Simulation summary

## Rh6CuGa5 (Cmmm)
r2SCAN results
E_f: -0.67 eV/atom

## bismuth magnesium indium oxide BiMgIn2O6 (R3)
r2SCAN results
E_f: -1.77 eV/atom

## TlPbRuCl6 (P-31c)
r2SCAN+rVV10 results
E_f: -1.06 eV/atom

## zirconium fluoride (ZrF4) (P-1)
r2SCAN results
E_f: -4.00 eV/atom
measured: ZrF4 (C2/c): formation enthalpy -1911 kJ/mol (298 K, fluorine bomb calorimetry)

## La3Ni (Pnma)
r2SCAN results
E_f: -0.15 eV/atom
measured: formation enthalpy -52.1 kJ/mol

## calcium neptunium oxide Ca2NpO5 (Cmcm)
r2SCAN results
E_f: -3.27 eV/atom

## lanthanum yttrium aluminum oxide LaY2AlO (P4/mmm)
r2SCAN results
E_f: -1.44 eV/atom

## strontium gold phosphide Sr6Au2P (Pnnm)
r2SCAN results
E_f: -0.69 eV/atom

## sodium uranium titanium sulfide NaUTiS4 (Imma)
r2SCAN results
E_f: -1.66 eV/atom

## Li2SbSe3 (C2/m)
r2SCAN results
E_f: -0.81 eV/atom

## intermetallic YZr2In (Cmcm)
r2SCAN results
E_f: -0.30 eV/atom

## calcium scandium telluride CaSc2Te4 (Cmcm)
r2SCAN+rVV10 results
E_f: -1.54 eV/atom

## intermetallic WNi3Rh (P2_1/m)
r2SCAN results
E_f: -0.07 eV/atom

## intermetallic Nb3VIr4 (P2/m)
r2SCAN results
E_f: -0.56 eV/atom

## C12H16Cl6N2O3 (P2/c)
r2SCAN+rVV10 results
E_f: -0.41 eV/atom

## C11H13N3O3 (P-1)
r2SCAN+rVV10 results
E_f: -0.24 eV/atom